DFT results

Compound & Case & Functional & Remark & Isotropic part of the ¹³⁹La hyperfine tensor [MHz] & b(¹³⁹La) (A∥ = a$_{iso}$ + 2b) [MHz] \\
\hline
hexagonal La$_2$O$_3$ & Ge-vacancy pair (Ge$_{La}$–Va$_{O}$), charge 0, spin 1/2, on the O site with 4 La at a mean 2.39 Å, about Cs symmetry, nucleus: La with 6 O at 2.36 to 2.56 Å, 3.97 Å from the atom with the most spin, mean of 2 alike & r2SCAN on HSE06 geometries & this charge is never the stable one; the isotropic part lacks core polarization & 32.4 & 5.22 \\